Relaxed structures from a DFT study of Ga on Al's site next to La on Al's site in Al2O3 (R-3c)

They can include metastable forms, forms that only their symmetry keeps from distorting, and reference structures, such as a clean host or a free molecule. Many lattices were held, and may come from another functional. Learned potentials proposed many of the starting structures, and made any amorphous part.

A supercell with the defect (74 Al, 1 Ga, 1 La and 114 O atoms, charge -2), relaxed in r2SCAN:
190
Lattice="4.7596 10.9917 -4.3321 7.1393 -9.6178 -4.3321 -11.8989 -1.374 -4.3321" pbc="T T T"
Al -0.001 -0.008 -11.079
Al -0.01 -2.757 -10.599
Al -2.375 1.34 -10.588
Al 2.384 1.364 -10.582
O -3.12 -5.415 -9.751
O -0.895 -4.18 -9.819
O -3.049 -2.926 -9.841
O 1.646 -2.842 -9.756
O -0.692 -1.26 -9.783
O 4.038 -1.244 -9.757
O -3.222 -0.075 -9.824
O 1.472 0.002 -9.754
O 6.222 0.006 -9.762
O -0.698 1.284 -9.792
O 4.04 1.267 -9.751
O -3.094 2.879 -9.78
O -3.128 5.377 -9.757
O 1.66 2.825 -9.732
O -0.925 4.108 -9.739
Al -4.765 -5.531 -8.901
Al 0.002 -5.488 -8.907
Al -2.297 -1.464 -8.859
Al 2.389 -1.362 -8.902
Al 7.14 -1.366 -8.898
Al 0.006 2.743 -8.905
Al 4.764 2.742 -8.893
Al -4.75 2.801 -8.943
Al -2.431 6.857 -8.907
Al -4.774 -8.271 -8.423
Al -2.384 -4.134 -8.435
Al 2.386 -4.112 -8.415
Al -0.006 0.008 -8.439
Al 4.777 0.007 -8.412
Al 9.506 0.001 -8.437
Al -2.391 4.136 -8.412
Al 2.387 4.089 -8.423
Al -4.774 8.266 -8.424
O -3.737 -1.954 -7.784
La -4.664 -0.064 -7.791
O -1.461 -2.747 -7.743
O -1.676 0.002 -7.715
O -3.836 -9.633 -7.59
O -6.416 -8.37 -7.593
O -1.663 -8.358 -7.567
O -4.04 -6.834 -7.567
O 0.729 -6.773 -7.597
O -6.237 -5.536 -7.597
O -1.458 -5.521 -7.586
O -4.04 -4.402 -7.583
O 0.756 -4.263 -7.578
O 5.506 -4.215 -7.573
O -6.431 -2.633 -7.585
O 3.124 -2.629 -7.593
O 7.875 -2.643 -7.599
O 0.96 -1.364 -7.606
O 5.679 -1.394 -7.61
O 10.447 -1.375 -7.618
O -6.827 -0.1 -7.561
O 3.129 -0.108 -7.585
O 7.86 -0.118 -7.598
O 0.743 1.486 -7.582
O 5.496 1.494 -7.581
O 10.271 1.48 -7.624
O -3.804 1.918 -7.579
O 3.307 2.741 -7.58
O 8.066 2.728 -7.583
O -6.212 2.753 -7.589
O -1.386 2.814 -7.574
O 0.758 4.017 -7.564
O 5.475 4.023 -7.596
O -4.056 4.184 -7.613
O -6.416 5.623 -7.597
O -1.659 5.62 -7.566
O 3.11 5.586 -7.581
O -3.838 6.919 -7.579
O -6.411 8.133 -7.597
O -1.648 8.15 -7.601
O -4.032 9.731 -7.569
O 3.304 -5.463 -7.543
O 0.909 6.833 -7.508
Al 9.532 -2.754 -6.761
Al 0.022 -2.748 -6.766
Al -7.147 -6.892 -6.741
Al -2.386 -6.886 -6.733
Al 2.369 -6.848 -6.72
Al -4.756 -2.937 -6.729
Al 4.765 -2.739 -6.736
Al -7.229 1.444 -6.713
Al -2.268 1.443 -6.732
Al 2.392 1.365 -6.738
Al -0.007 5.486 -6.717
Al 4.755 5.496 -6.744
Al -4.771 5.57 -6.736
Al -2.378 9.625 -6.737
Al 7.147 1.36 -6.631
Al -0.005 -5.499 -6.264
Al -7.233 -1.377 -6.264
Al 2.365 -1.391 -6.254
Al -9.564 2.752 -6.257
Al 0.036 2.778 -6.257
Al 4.78 2.752 -6.255
Al -2.37 6.893 -6.257
Al 2.366 6.872 -6.253
Al 7.136 6.867 -6.268
Al 2.381 -9.604 -6.246
Al -4.766 -5.556 -6.248
Al 4.76 -5.506 -6.244
Al 7.159 -1.377 -6.248
Al -4.684 2.857 -6.242
Ga -2.378 -1.424 -5.818
O -5.621 -4.086 -5.45
O -5.48 -1.435 -5.521
O 6.324 0.062 -5.494
O -3.341 0.559 -5.462
O -5.728 1.395 -5.485
O 6.416 2.718 -5.462
O 4.03 -9.731 -5.436
O 1.644 -8.138 -5.404
O 6.401 -8.143 -5.427
O -0.912 -6.886 -5.419
O 3.836 -6.873 -5.404
O -3.108 -5.698 -5.399
O 1.646 -5.633 -5.413
O 6.407 -5.624 -5.411
O -0.725 -4.031 -5.414
O 4.058 -4.026 -5.406
O -3.51 -3.14 -5.37
O 1.56 -2.834 -5.438
O 6.226 -2.758 -5.411
O -8.094 -2.745 -5.406
O -10.269 -1.484 -5.395
O -0.362 -1.517 -5.404
O 4.018 -1.509 -5.425
O -7.918 0.114 -5.363
O 1.678 0.134 -5.422
O -10.458 1.362 -5.416
O -0.907 1.403 -5.421
O 3.821 1.382 -5.434
O -7.906 2.646 -5.411
O 1.655 2.648 -5.41
O -3.061 2.848 -5.374
O 4.028 4.234 -5.416
O -5.484 4.265 -5.407
O -0.699 4.262 -5.4
O 1.472 5.496 -5.394
O 6.202 5.517 -5.431
O -3.3 5.564 -5.392
O -0.731 6.769 -5.412
O 4.023 6.761 -5.429
O 6.405 8.346 -5.414
O 1.644 8.364 -5.433
O 3.825 9.615 -5.442
Al 4.752 -8.256 -4.568
Al -2.369 -4.207 -4.56
Al 2.41 -4.164 -4.578
Al -9.549 -0.001 -4.554
Al 0.024 0.015 -4.575
Al 4.717 -0.018 -4.617
Al 2.382 4.125 -4.569
Al 4.748 8.249 -4.584
Al -4.791 0.04 -4.547
Al -2.349 4.224 -4.543
Al 2.377 -6.902 -4.077
Al -4.759 -2.816 -4.084
Al 0.047 -2.757 -4.109
Al 4.76 -2.761 -4.089
Al -7.174 1.374 -4.092
Al 2.383 1.366 -4.088
Al -2.433 1.468 -4.111
Al 0.02 5.509 -4.087
Al 4.763 5.502 -4.097
O 3.102 -5.405 -3.254
O 0.927 -4.132 -3.251
O -1.653 -2.872 -3.278
O -4.047 -1.262 -3.291
O 3.195 -0.077 -3.265
O -6.226 0.01 -3.263
O -1.482 0.024 -3.298
O 0.722 1.263 -3.254
O 3.107 5.378 -3.266
O 3.114 -2.884 -3.236
O 0.717 -1.274 -3.196
O -4.058 1.292 -3.201
O -1.647 2.883 -3.227
O 3.046 2.886 -3.239
O 0.9 4.127 -3.239
Al -2.381 -1.37 -2.456
Al 2.345 -1.41 -2.399
Al -0.009 2.741 -2.404
Al -0.007 -0.007 -1.932
